Calculated properties

We ran r2SCAN + T-matrix and Boltzmann transport on the B$_{In}$ defect in InN (charge +1, 1 unpaired electron, B relaxed off the site, no free-carrier scattering, 1e20 defects/cm³, averaged over directions) (remark: this method missed its lab check on dopants that give free carriers; the defect's scattering is probably a little low; leaves out scattering by the defect's spin or reorientation) and found that its phonon thermal conductivity at 300 K with defect-induced force-constant changes but no mass difference is 47.2 W/m-K.
When MoOCl$_{4}$ on clean Ge(100)-p(2×2) with buckled dimers (coverage 0.78 per nm², reacted: split into MoOCl3 (on Ge) and Cl (on Ge), 1 Mo-Cl bond opened) is calculated with RPBE-D3//r2SCAN+rVV10 (remark: the same calculation in r2SCAN+rVV10 missed its lab check; other products may be lower), the reactive adsorption energy from the gas (negative if exothermic) is -2.75 eV.
When gaseous FeF2(CO)3 (name: tricarbonyldifluoroiron) is calculated with binary-encounter-Bethe (BEB) theory on G0W0 levels//ωB97X-D3(BJ) (remark: not checked against measurements), the total EI cross section (70 eV) is 14.0 Å², the total EI cross section (100 eV) is 14.8 Å², the total EI cross section (200 eV) is 13.3 Å², the total EI cross section (500 eV) is 8.76 Å² and the total EI cross section (1000 eV) is 5.58 Å².
We ran rev-vdW-DF2 on an adatom of Sc on free-standing monolayer 2H-MoTe2 (remark: the same atoms are lower as another defect; not checked against measurements) and found that its binding energy of the free neutral atom to the sheet (positive if bound) is 1.74 eV.
When the reaction Si-H* + MnCp2 → Si-Mn(C5H5)* + CpH (ligand exchange on a hydrogen-ended surface) on silicon (100)-(2×1) surface, dimer dangling bonds each saturated by one H (1.18 nm² cell) is calculated with HSE06-D3(BJ)//r2SCAN+rVV10 (remark: not checked against measurements; the path was followed in a higher electronic state), the energy change from separated reactants to products still adsorbed on the surface is -0.28 eV and the energy of desorption of the gaseous product is 0.22 eV.
We ran r2SCAN+rVV10 on Y-Ta co-doped Pbcn HfO$_{2}$ (6.25 cat.% Y, 6.25 cat.% Ta) (clamped to the polar phase's (001) plane at 0% biaxial strain, in its own lowest orientation, one quasi-random Hf28Y2Ta2O64 cell) and found that its effective number of nearest neighbors of Y is 5.9, its d$_{mean}$(Y), bond length is 2.235 angstrom, its effective number of nearest neighbors of Hf is 5.8, its d$_{mean}$(Hf), bond length is 2.090 angstrom, its effective number of nearest neighbors of Ta is 5.7 and its d$_{mean}$(Ta), bond length is 1.995 angstrom.
When the gas-phase dissociative electron attachment e⁻ + MoCl5(OSiMe3) → MoCl4(OSiMe3) + Cl⁻ is calculated with PBE0-D3(BJ)//ωB97X-D3(BJ) (remark: not checked against measurements), the thermodynamic threshold energy at 0 K is -2.19 eV.
We ran HSE06 on r2SCAN+rVV10 geometries on N in place of O at the 180° domain wall on (010) in polar orthorhombic (Pca21) Hf0.5Zr0.5O2 (with the tetragonal pattern kept and the polar layers in register, cations ordered in planes that alternate along c, at -1% biaxial strain across the polar axis, charge -1, defect at (0.25, 0.75, 0.25) of the non-polar parent's cell, 3-fold O site, one defect per 53 Å² of wall) (remark: not checked against measurements; uncorrected for its images' field, which can attract the wall) and found that its absolute difference in defect energy between the two domains is 0.030 eV.
We ran r2SCAN on HSE06 geometries on N on O's site next to Ti on Hf's site in HfZrO4 (space group Pc) (polar orthorhombic phase, Hf and Zr in alternate (001) planes, charge 0, spin 1/2, on the O site with 2 Hf and 1 Zr at a mean 2.11 Å, about C1 symmetry, nucleus: O with 1 Hf at 2.05 Å, 1 Ti at 2.07 Å and 1 Zr at 2.16 Å, 2.62 Å from the atom with the most spin) (remark: this charge is never the stable one; in a test radical the isotropic part was over 25% off the all-electron value) and found that its a$_{iso}$(¹⁷O) is -11.3 MHz and its ¹⁷O anisotropic hfi parameter (A∥ − a)/2 is -7.50 MHz.
When SiH$_{3}$SiH$_{2}$SiH$_{2}$ adsorbed on silicon-terminated PtSi(011) (lattice axes b < a < c) with a precoverage of 15.8 Si per nm² (1.58 nm² cell) is calculated with optB88-vdW//rev-vdW-DF2 (remark: the same calculation in rev-vdW-DF2 missed its lab check on clean surfaces; the surface itself rearranges; the layer rearranges into a lower form than its reference; the search may have missed a lower arrangement of the layer), the energy of formation from SiH$_{4}$(g) and H$_{2}$(g) is -1.28 eV and the weakening of adsorption relative to the clean surface (positive if weaker) is -0.20 eV.
When a Zn atom (neighbours O at 1.95, 2.01, 2.18 and 2.44 Å; H at 1.63 Å; nearest metal Zn at 2.65 Å; 1.63 Å from the defect) at interstitial H (charge -1; as H on metal; nearest metals Zn at 1.6 Å, Zn at 1.7 Å, In at 2.8 Å, Zn at 2.8 Å and Zn at 3.3 Å) in amorphous In-Zn mixed oxide with a molar In-to-Zn ratio of 1:2 is calculated with HSE06 ΔSCF on r2SCAN geometries (remark: not checked against measurements; a learned potential made the glass; usually not the lowest form at this charge; without the cell's charged background, about 0.2 eV higher per unit of positive charge), the zinc 2p core-level binding energy minus its mean value in the film without defects is 0.43 eV.
When the band of the antisymmetric S-O stretch of O bonded to Hf and S (one mode per cell) at the reacting site after the step OH* + MeSO3H → O3SMe* + H2O on hydroxylated m-HfO$_{2}$($\bar{1}$11) surface (OH coverage: 2.3 nm⁻² terminal, 2.3 nm⁻² bridging) (1.3 nm² cell) is calculated with r2SCAN+rVV10 (remark: such values missed their lab check in r2SCAN+rVV10; the product may have lower forms), the vibrational frequency in the harmonic approximation is 1112 1/cm and the vibrational wavenumber in the harmonic approximation with hydrogen exchanged for deuterium is 1113 1/cm.